When the reactant complex of the gas-phase ligand exchange NiCp(NO) + AlH3 → NiH(NO) + AlH2Cp (spin-zero state) is calculated with PBE0-D3(BJ)//ωB97X-D3(BJ) (remark: not checked against measurements; spin-contaminated), the H − H(separated reactants) at 298 K is -28.6 kJ/mol.
We ran ωB97M-V//ωB97X-D3(BJ) on the post-reaction complex of the ligand exchange W(CH3)3Br2 + Al(CH3)3 → W(CH3)4Br + Al(CH3)2Br in the gas phase (multiplicity: doublet) (remark: not checked against measurements; strong spin-orbit coupling is left out) and found that its H − H(separated reactants) at 298 K is -87.1 kJ/mol.
When the product complex of the gas-phase protolysis Si(NH2)3(OCH3) + NH3 → Si(NH2)4 + CH3OH (singlet) is calculated with ωB97M-V//ωB97X-D3(BJ) (remark: not checked against measurements), the H − H(separated reactants) at 298 K is 20.8 kJ/mol.
We ran PW6B95-D3(BJ)//ωB97X-D3(BJ) on the reactant complex of the gas-phase ligand exchange PtHCl(CO)2 + BH3 → PtH2(CO)2 + BH2Cl (singlet) (remark: not checked against measurements) and found that its H − H(separated reactants) at 298 K is -50.5 kJ/mol.
We ran PBE0-D3(BJ)//ωB97X-D3(BJ) (ωB97X-V for some structures) on the prereaction complex for the ligand exchange WH3(O)Cl(g) + AlH3(g) → WH4(O)(g) + AlH2Cl(g) (spin-zero state) (remark: not checked against measurements) and found that its H − H(separated reactants) at 298 K is -124.2 kJ/mol.
When the product complex of the gas-phase protolysis Co(EtCp)2 + HI → Co(EtCp)I + EtCpH (doublet; EtCpH: 1-ethylcyclopentadiene) is calculated with r2SCAN-D4//ωB97X-D3(BJ) (remark: not checked against measurements), the H − H(separated reactants) at 298 K is -63.7 kJ/mol.
We ran PBE0-D3(BJ)//ωB97X-D3(BJ) on the prereaction complex for the ligand exchange GaH2(CH3)(g) + BH3(g) → GaH3(g) + BH2CH3(g) (spin-zero state) (remark: not checked against measurements) and found that its H − H(separated reactants) at 298 K is -160.7 kJ/mol.
When a ligand-transfer intermediate in the gas-phase reaction AlF3 + BBr3 → AlBrF2 + BBr2F (singlet state, old and new bonds both present) is calculated with ωB97M-V//ωB97X-D3(BJ) (remark: not checked against measurements), the H − H(separated reactants) at 298 K is -73.5 kJ/mol.
We ran ωB97M-V//ωB97X-D3(BJ) on the entrance-channel complex of the gas-phase Nb(CH3)3Cl2 + N2H4 → Nb(NH2NH)(CH3)2Cl2 + CH4 protolysis (spin-zero state) (remark: not checked against measurements) and found that its H − H(separated reactants) at 298 K is -62.0 kJ/mol.
When the reactant complex of the gas-phase oxidative addition RhCl3 + PH3 → RhH(PH2)Cl3 (singlet) is calculated with PW6B95-D3(BJ)//ωB97X-D3(BJ) (remark: not checked against measurements; a ground state's spin is unsure), the H − H(separated reactants) at 298 K is -179.3 kJ/mol.
When the product complex of the gas-phase protolysis Rh(EtCp)(CO)2 + CH3CH2OH → Rh(CH3CH2O)(CO)2 + EtCpH (singlet; EtCpH: 1-ethylcyclopentadiene) is calculated with ωB97M-V//ωB97X-D3(BJ) (remark: not checked against measurements), the H − H(separated reactants) at 298 K is 73.7 kJ/mol.
We ran r2SCAN-D4//ωB97X-D3(BJ) on the prereaction complex for the ligand exchange TiH2F2(g) + AlH3(g) → TiH3F(g) + AlH2F(g) (spin-zero state) (remark: not checked against measurements) and found that its H − H(separated reactants) at 298 K is -160.3 kJ/mol.
We ran PW6B95-D3(BJ)//ωB97X-D3(BJ) on the entrance-channel complex of the gas-phase MoO(NH2)3Cl + NH3 → MoO(NH2)4 + HCl protolysis (spin-zero state) (remark: not checked against measurements) and found that its H − H(separated reactants) at 298 K is -29.9 kJ/mol.
When the reactant complex of the gas-phase protolysis Ti(N(CH3)2)2Cl2 + N2H4 → Ti(N(CH3)2)2(NH2NH)Cl + HCl (singlet) is calculated with PBE0-D3(BJ)//ωB97X-D3(BJ) (remark: not checked against measurements), the H − H(separated reactants) at 298 K is -60.5 kJ/mol.
We ran ωB97M-V//ωB97X-D3(BJ) on the entrance-channel complex of the gas-phase Al(CH3)2Cl + PH3 → Al(CH3)2(PH2) + HCl protolysis (spin-zero state) (remark: not checked against measurements) and found that its H − H(separated reactants) at 298 K is -44.8 kJ/mol.
When the reactant complex (RC) of the oxidative addition Mo(CO)5(g) + HBr(g) → MoHBr(CO)5(g) (spin-zero state) is calculated with PW6B95-D3(BJ)//ωB97X-D3(BJ) (remark: not checked against measurements), the H − H(separated reactants) at 298 K is -58.8 kJ/mol.
When the reactant complex of the gas-phase protolysis RhCl(CO)2 + CH3SH → Rh(CH3S)(CO)2 + HCl (singlet) is calculated with ωB97M-V//ωB97X-D3(BJ) (remark: not checked against measurements), the H − H(separated reactants) at 298 K is -131.7 kJ/mol.
We ran ωB97M-V//ωB97X-D3(BJ) on the prereaction complex for the ligand exchange VOCl3(g) + AlI3(g) → VOCl2I(g) + AlClI2(g) (spin-zero state) (remark: not checked against measurements) and found that its H − H(separated reactants) at 298 K is -52.6 kJ/mol.
When the product complex of the gas-phase ligand exchange Ir(cod)Cp + Al(CH3)3 → Ir(CH3)(cod) + Al(CH3)2Cp (singlet; cod: 1,5-cyclooctadiene) is calculated with ωB97M-V//ωB97X-D3(BJ) (remark: not checked against measurements), the H − H(separated reactants) at 298 K is 17.3 kJ/mol.
We ran PW6B95-D3(BJ)//ωB97X-D3(BJ) on an intermediate of the gas-phase protolysis SiCl(CH3)3 + PH3 → CH3Si(CH3)2PH2 + HCl (singlet, whose only reacting bonds are the old H-P and the new Si-P) (remark: not checked against measurements) and found that its H − H(separated reactants) at 298 K is 118.2 kJ/mol.
When the entrance-channel complex of the gas-phase TaBr5 + CH3SH → Ta(CH3S)Br4 + HBr protolysis (spin-zero state) is calculated with ωB97M-V//ωB97X-D3(BJ) (remark: not checked against measurements), the H − H(separated reactants) at 298 K is -73.6 kJ/mol.
We ran r2SCAN-D4//ωB97X-D3(BJ) on the reactant complex of the gas-phase abstraction Ir(cod)Cp + OH → Ir(cyclo[CH2CH2CHCHCH2CHCHCH])Cp + H2O (doublet; cod: 1,5-cyclooctadiene) (remark: not checked against measurements) and found that its H − H(separated reactants) at 298 K is -74.9 kJ/mol.
We ran PW6B95-D3(BJ)//ωB97X-D3(BJ) on the reactant complex of the gas-phase protolysis Nb((CH3)3CN)(N(CH3)2)3 + N2H4 → Nb((CH3)3CN)(N(CH3)2)2(NH2NH) + HN(CH3)2 (spin-zero state) (remark: not checked against measurements) and found that its H − H(separated reactants) at 298 K is -34.0 kJ/mol.
When the reactant complex of the gas-phase protolysis WO2Cl2 + CH3C(O)OH → WO2(CH3C(O)O)Cl + HCl (singlet) is calculated with PW6B95-D3(BJ)//ωB97X-D3(BJ) (remark: not checked against measurements), the H − H(separated reactants) at 298 K is -63.3 kJ/mol.